Q: What does DFT (PBEsol) give for a zirconium dopant on a hafnium site (ZrHf) (18-fold site) in Hf2Fe12P7 (space group P-6, No. 174) (on 1 of 4 sublattice sites)?
A: The length of lattice vector a is 8.735 angstrom, the unit cell dimension c is 3.540 angstrom, the average bond length at the dopant site (18 nearest neighbors) is 2.893 angstrom and the volumetric strain based on volume per atom is 0.157 %.

Task: estimate the DFT (PBEsol) result for a zinc dopant on a copper site (ZnCu) in Zr3PdCu2Al3 (space group P-62m, No. 189) (on 1 of 12 sublattice sites).
Answer: D(E) averaged from about 0.4 eV below to about 0.4 eV above EF 0.535 states/eV per atom